## Bi3ScO6 [R-3]
r2SCAN results
percent expansion of the a axis for 1% volume expansion: 0.35
percent change in lattice parameter c per 1% change in volume: 0.30

## tetragonal SrVO3 [I4/mcm]
r2SCAN+U results
percent expansion of the a axis for 1% volume expansion: 0.30
percent change in lattice parameter c per 1% change in volume: 0.41

## tetragonal VMnAs [P4/nmm]
r2SCAN results
percent expansion of the a axis for 1% volume expansion: 0.38
percent change in lattice parameter c per 1% change in volume: 0.24

## hexagonal zirconium thallium carbide [P6_3/mmc]
r2SCAN results
percent expansion of the a axis for 1% volume expansion: 0.30
percent change in lattice parameter c per 1% change in volume: 0.39

## tetragonal Tm2Cu2In [P4/mbm]
r2SCAN results
percent expansion of the a axis for 1% volume expansion: 0.30
percent change in lattice parameter c per 1% change in volume: 0.41

## WSeS [P-3m1]
r2SCAN+rVV10 results
percent expansion of the a axis for 1% volume expansion: 0.11
percent change in lattice parameter c per 1% change in volume: 0.78

## tetragonal niobium phosphide [I4_1md]
r2SCAN results
percent expansion of the a axis for 1% volume expansion: 0.28
percent change in lattice parameter c per 1% change in volume: 0.44

## tetragonal silver aluminum selenide [P4_2/m]
r2SCAN+rVV10 results
percent expansion of the a axis for 1% volume expansion: 0.42
percent change in lattice parameter c per 1% change in volume: 0.16

## hexagonal Mg2PtSi [P6_3/mmc]
r2SCAN results
percent expansion of the a axis for 1% volume expansion: 0.24
percent change in lattice parameter c per 1% change in volume: 0.52

## rhombohedral B4C [R-3m]
r2SCAN results
percent expansion of the a axis for 1% volume expansion: 0.33
percent change in lattice parameter c per 1% change in volume: 0.34

## monoclinic antimony selenide [C2/m]
r2SCAN+rVV10 results
percent expansion of the a axis for 1% volume expansion: 0.48
axial strain εb (%) at a volume strain of 1%: 0.12
percent change in lattice parameter c per 1% change in volume: 0.37

## AlB2-type yttrium diboride
r2SCAN results
percent expansion of the a axis for 1% volume expansion: 0.34
percent change in lattice parameter c per 1% change in volume: 0.32

## CrB-type yttrium monosilicide
r2SCAN results
percent expansion of the a axis for 1% volume expansion: 0.32
axial strain εb (%) at a volume strain of 1%: 0.35
percent change in lattice parameter c per 1% change in volume: 0.33

## orthorhombic holmium scandate [Pnma]
r2SCAN results
percent expansion of the a axis for 1% volume expansion: 0.20
axial strain εb (%) at a volume strain of 1%: 0.50
percent change in lattice parameter c per 1% change in volume: 0.30

## Nb5N6 [P63/mcm]
r2SCAN results
percent expansion of the a axis for 1% volume expansion: 0.34
percent change in lattice parameter c per 1% change in volume: 0.32

## orthorhombic Y2Ni2Ga [Immm]
r2SCAN results
percent expansion of the a axis for 1% volume expansion: 0.23
axial strain εb (%) at a volume strain of 1%: 0.35
percent change in lattice parameter c per 1% change in volume: 0.42